DFT results

[r²SCAN-D4//ωB97X-D3(BJ)] entrance-channel complex of the gas-phase RhCl(PF3)2 + Al(CH3)3 → Rh(CH3)(PF3)2 + Al(CH3)2Cl exchange reaction, total electron spin 0 (remark: not checked against measurements): enthalpy at 298 K relative to the separated reactants = -143.5 kJ/mol
[PW6B95-D3(BJ)//ωB97X-D3(BJ)] the product complex of the gas-phase ligand exchange SiHCl3 + AlI3 → SiCl3I + AlHI2, singlet (remark: not checked against measurements): enthalpy at 298 K relative to the separated reactants = 75.8 kJ/mol
[PBE0-D3(BJ)//ωB97X-D3(BJ)] product complex of the gas-phase abstraction Rh(acac)(cod) + OH → Rh(cyclo[CH2CH2CHCHCH2CHCHCH])(acac) + H2O, doublet; acac: acetylacetonate, cod: 1,5-cyclooctadiene (remark: not checked against measurements): enthalpy at 298 K relative to the separated reactants = -130.0 kJ/mol
[PW6B95-D3(BJ)//ωB97X-D3(BJ)] encounter complex in the gas-phase addition reaction of MoO2F2 with CH3OH yielding MoO(CH3O)(OH)F2, total electron spin 0 (remark: not checked against measurements): enthalpy at 298 K relative to the separated reactants = -56.6 kJ/mol
[PBE0-D3(BJ)//ωB97X-D3(BJ)] intermediate in the oxidative addition reaction Co(CO)3 + H2 → CoH2(CO)3 in the gas phase, doublet, with both the old and the new bonds (remark: not checked against measurements): enthalpy at 298 K relative to the separated reactants = -33.6 kJ/mol
[PW6B95-D3(BJ)//ωB97X-D3(BJ)] WCl5···Si(O)(OSiH3)2 pre-reactive complex leading to W(OSiCl(OSiH3)2)Cl4 in the gas phase, doublet; second reactant: a molecular model of a silanone, which is an Si=O; surface modeled: silica (remark: not checked against measurements; strong spin-orbit coupling is left out): enthalpy at 298 K relative to the separated reactants = -67.9 kJ/mol
[PBE0-D3(BJ)//ωB97X-D3(BJ)] reactant complex of the gas-phase oxidative addition RhCp(CO) + SiH2Cl2 → Rh(SiH2Cl)CpCl(CO), total electron spin 0 (remark: not checked against measurements): enthalpy at 298 K relative to the separated reactants = -74.7 kJ/mol
[PW6B95-D3(BJ)//ωB97X-D3(BJ)] the reactant complex of the gas-phase protolysis MoOCl4 + HCOOH → MoO(HCOO)Cl3 + HCl, singlet (remark: not checked against measurements): enthalpy at 298 K relative to the separated reactants = -59.3 kJ/mol
[r²SCAN-D4//ωB97X-D3(BJ)] encounter complex in the gas-phase addition reaction of WO2Cl2 with H2O yielding WO(OH)2Cl2, total electron spin 0 (remark: not checked against measurements): enthalpy at 298 K relative to the separated reactants = -40.1 kJ/mol
[ωB97M-V//ωB97X-D3(BJ)] reactant complex of the gas-phase abstraction Ti(N(CH3)2)4 + CH3 → Ti(CH3NCH2)(N(CH3)2)3 + CH4, 2S+1 = 2 (remark: not checked against measurements): enthalpy at 298 K relative to the separated reactants = -7.5 kJ/mol
[ωB97M-V//ωB97X-D3(BJ)] entrance-channel complex of the gas-phase PtCl2(CO)2 + Al(CH3)3 → Pt(CH3)Cl(CO)2 + Al(CH3)2Cl exchange reaction, total electron spin 0 (remark: not checked against measurements): enthalpy at 298 K relative to the separated reactants = -47.8 kJ/mol
[PBE0-D3(BJ)//ωB97X-D3(BJ)] RuHCl3···BH2Cl product complex formed by gas-phase ligand exchange between RuCl4 and BH3, total electron spin 0 (remark: not checked against measurements; a ground state's spin is unsure): enthalpy at 298 K relative to the separated reactants = -131.6 kJ/mol
[PBE0-D3(BJ)//ωB97X-D3(BJ)] pre-reaction complex of the gas-phase reaction Al(CH3)3 + HOSiH2OSiH2OH → Al(OSiH2OSiH2OH)(CH3)2 + CH4, singlet; second reactant: a molecular model of a pair of neighbouring silanols; surface modeled: silica (remark: not checked against measurements): enthalpy at 298 K relative to the separated reactants = -78.2 kJ/mol
[r²SCAN-D4//ωB97X-D3(BJ)] reaction intermediate on the gas-phase addition pathway from WOF4 and BH3 to WH(BH2O)F4, spin singlet, original and newly formed bonds coexisting (remark: not checked against measurements): enthalpy at 298 K relative to the separated reactants = -58.8 kJ/mol
[ωB97M-V//ωB97X-D3(BJ)] the reactant complex of the gas-phase protolysis TaF5 + HN(CH3)2 → Ta(N(CH3)2)F4 + HF, singlet (remark: not checked against measurements): enthalpy at 298 K relative to the separated reactants = -150.6 kJ/mol
[r²SCAN-D4//ωB97X-D3(BJ)] the product complex of the gas-phase silylation Rh(C2H4)2(acac) + Si2H6 → Rh(C2H4)2(SiH3) + SiH3OC(CH3)(CHC(CH3)(O)), singlet; acac: acetylacetonate (remark: not checked against measurements): enthalpy at 298 K relative to the separated reactants = -118.2 kJ/mol
[PW6B95-D3(BJ)//ωB97X-D3(BJ)] TiBr3I···AlBrI2 product complex formed by gas-phase ligand exchange between TiBr4 and AlI3, total electron spin 0 (remark: not checked against measurements): enthalpy at 298 K relative to the separated reactants = -58.4 kJ/mol
[r²SCAN-D4//ωB97X-D3(BJ)] intermediate of the gas-phase silylation Rh(hfac)(CO)2 + Si2H6 → Rh(SiH3)(CO)2 + SiH3OC(CF3)(CHC(CF3)(O)), singlet, whose only reacting bonds are the old Rh-O and the new Rh-Si; hfac: hexafluoroacetylacetonate (remark: not checked against measurements): enthalpy at 298 K relative to the separated reactants = -41.9 kJ/mol
[ωB97M-V//ωB97X-D3(BJ)] the reactant complex of the gas-phase reaction HF + Si(NH2)(OSiH3)3 → NH3 + SiF(OSiH3)3, singlet; second reactant: a molecular model of an amino group on oxide; surface modeled: silicon oxynitride (remark: not checked against measurements): enthalpy at 298 K relative to the separated reactants = -41.6 kJ/mol
[PBE0-D3(BJ)//ωB97X-D3(BJ)] an intermediate of the gas-phase silylation Rh(CH2CHCH2)(CO)2 + Si2H6 → Rh(SiH3)(CO)2 + SiH3CH2CHCH2, singlet, whose only reacting bonds are the old Rh-C and the new Rh-Si (remark: not checked against measurements): enthalpy at 298 K relative to the separated reactants = -60.3 kJ/mol
[PBE0-D3(BJ)//ωB97X-D3(BJ)] reactant-complex minimum on the gas-phase potential energy surface for the silylation NiCl2 + SiH4 → Ni(SiH3)Cl + HCl, triplet state (remark: not checked against measurements): enthalpy at 298 K relative to the separated reactants = -30.1 kJ/mol
[PBE0-D3(BJ)//ωB97X-D3(BJ)] pre-reactive complex for the protonolysis reaction InF3 + N2H4 → In(NH2NH)F2 + HF in the gas phase, total electron spin 0 (remark: not checked against measurements): enthalpy at 298 K relative to the separated reactants = -144.2 kJ/mol
[PW6B95-D3(BJ)//ωB97X-D3(BJ)] the product complex of the gas-phase ligand exchange Ti(CH3)Cl3 + Al(CH3)3 → Ti(CH3)2Cl2 + Al(CH3)2Cl, singlet (remark: not checked against measurements): enthalpy at 298 K relative to the separated reactants = -73.0 kJ/mol
[r²SCAN-D4//ωB97X-D3(BJ)] reactant complex of the gas-phase oxidative addition Rh(C2H4)Cp + HI → RhH(C2H4)CpI, total electron spin 0 (remark: not checked against measurements): enthalpy at 298 K relative to the separated reactants = -78.7 kJ/mol
[r²SCAN-D4//ωB97X-D3(BJ)] product complex of the gas-phase reaction Hf(CH3)2Cp2 + SiH(OSiH3)3 → Hf(Si(OSiH3)3)(CH3)2Cp + CpH, singlet; second reactant: a molecular model of a hydride; surface modeled: silica (remark: not checked against measurements): enthalpy at 298 K relative to the separated reactants = 184.6 kJ/mol
[PW6B95-D3(BJ)//ωB97X-D3(BJ)] the reactant complex of the gas-phase reaction HfI4 + Si(OSiH3)3 → HfI3 + SiI(OSiH3)3, doublet; second reactant: a molecular model of an E′ centre, which is a threefold Si with an unpaired electron; surface modeled: silica (remark: not checked against measurements; strong spin-orbit coupling is left out): enthalpy at 298 K relative to the separated reactants = -96.0 kJ/mol
[r²SCAN-D4//ωB97X-D3(BJ)] product complex of the gas-phase protolysis Pt(acac)2 + HCl → Pt(acac)Cl + Hacac, singlet; Hacac: acetylacetone (enol), acac: acetylacetonate (remark: not checked against measurements): enthalpy at 298 K relative to the separated reactants = -53.9 kJ/mol
[r²SCAN-D4//ωB97X-D3(BJ)] reactant complex of the gas-phase reaction Al(CH3CH(CH3)O)(CH3)2 + Si(NH2)(OSiH3)3 → Al(CH3)2(NH2) + Si(OSiH3)3(OCH(CH3)2), singlet; second reactant: a molecular model of an amino group on oxide; surface modeled: silicon oxynitride (remark: not checked against measurements): enthalpy at 298 K relative to the separated reactants = -110.3 kJ/mol
[r²SCAN-D4//ωB97X-D3(BJ)] initial adduct of HfI4 with B(OH)(OSiH3)2 in their gas-phase reaction to form Hf(OB(OSiH3)2)I3 and HI, singlet; second reactant: a molecular model of boron's hydroxyl; surface modeled: silica (remark: not checked against measurements): enthalpy at 298 K relative to the separated reactants = -39.6 kJ/mol
[PBE0-D3(BJ)//ωB97X-D3(BJ)] the reactant complex of the gas-phase reaction Mo(MeCp)(CO)(NO) + HOSiH2OSiH2OH → MoH(OSiH2OSiH2OH)(MeCp)(CO)(NO), singlet; second reactant: a molecular model of a pair of neighbouring silanols; surface modeled: silica (remark: not checked against measurements): enthalpy at 298 K relative to the separated reactants = -180.0 kJ/mol
[ωB97M-V//ωB97X-D3(BJ)] reactant complex of the gas-phase abstraction Ni(tmeda)Cl2 + H → Ni(CH3N(CH2)CH2CH2N(CH3)CH3)Cl2 + H2, doublet; tmeda: tetramethylethylenediamine (remark: not checked against measurements): enthalpy at 298 K relative to the separated reactants = -101.7 kJ/mol
[PW6B95-D3(BJ)//ωB97X-D3(BJ)] reactant complex of the gas-phase reaction Hf(CH3O)(MeCp)2(CH3) + SiH3NHSiH3 → Hf(N(SiH3)2)(CH3O)(MeCp)2 + CH4, singlet; second reactant: a molecular model of an imide bridge; surface modeled: silicon nitride (remark: not checked against measurements): enthalpy at 298 K relative to the separated reactants = -32.3 kJ/mol